Simulation summary

Cd2SSe (space group No. 166)
functional: DFT (PBE)
remark: doubtful
mean density of states in a window of roughly ±0.2 eV centred on EF: 0.103 states/eV per atom

SnReS4 (space group No. 156)
functional: DFT (PBE)
remark: doubtful: it includes the strain energy of another functional's geometry
ΔEf: -0.2 eV/atom

As8Te9 (space group No. 166)
functional: revPBE+D3(BJ)
mean density of states in a window of roughly ±0.4 eV centred on EF: 0.187 states/eV per atom

Sc3GaN4 (space group Pmmm)
functional: DFT (PBE)
mean atomic volume: 11 Å^3/atom

CdI2, nanosheet
functional: DFT-LDA
VBM depth below vacuum: 6.6 eV

In2AlP2As (space group No. 156), +3% biaxial strain in (0001), no Poisson relaxation
functional: DFT-LDA
computed smallest direct gap: 0.348 eV

P4S3Se3 (space group Cm), -2.4% biaxial strain in the (001) plane
functional: PBE+D3(BJ)
energy relative to the unstrained structure: 7.712 meV per atom
average in-plane stress (σxx + σyy)/2 (tensile > 0): -2.494 GPa

Hf3ZrN2 (space group No. 71)
functional: SevenNet-l3i5 (machine-learned potential)
compression modulus: 176 GPa

SiC (space group No. 194), uniaxial strain ε = -1% along [11-20]
functional: DFT (PBEsol)
mean density of states in a window of roughly ±0.2 eV centred on EF: 0.118 states/eV per atom

Sc2InGa3N6 (space group No. 38)
functional: DFT-LDA
CBM effective mass: 0.13 m_e

SnWO3, nanosheet
functional: DFT (PBEsol)
nearest-neighbor distance averaged over all atoms: 2.040 Å
vertical distance between the top and bottom atoms: 5.075 Å
lattice parameter a: 4.864 Å
average distance from the W site to its 6 nearest neighbors: 2.025 Å

FeGe2 (space group No. 123)
functional: DFT (PBE)
mean density of states in a window of roughly ±0.2 eV centred on EF: 0.502 states/eV per atom
mean Fermi speed: 2.490 10⁵ m/s
near-EF spin polarization: 39.37 %
largest single-site spin moment (m_max): 0.190 Bohr magnetons
measured: FeGe2 (I4/mcm): ordered moment = 1 μB (for Fe, 4.2 K, approximate)